DFT results

Calculations on a Ga atom (bonded to 4 O; 3.67 Å from the defect) at interstitial H (charge +1; as a hydroxyl; nearest metals Zn at 2.3 Å, Ga at 2.5 Å, In at 2.6 Å, Zn at 2.8 Å and In at 2.9 Å) in low-density amorphous InGaZnO4 (5.53 g/cm³) with HSE06 on r2SCAN geometries (remark: such values missed their lab check; a learned potential made the glass) yield a NQCC C_Q for Ga-71 of -20.3 MHz.